{"compound": "gaseous ZnClI⁻", "system": "doublet, anion of: chloroiodozinc", "method": "ωB97X-D3(BJ)", "harmonic vibrational frequency of mode 1 of 3 (ascending order) [cm^-1]": 71, "harmonic vibrational frequency of mode 2 of 3 (ascending order) [cm^-1]": 180, "harmonic vibrational frequency of mode 3 of 3 (ascending order) [cm^-1]": 297}